{"compound": "AgSc5Te8", "space_group": "F-43m", "method": "r2SCAN+rVV10", "formation energy from the elements [eV per atom]": -1.23}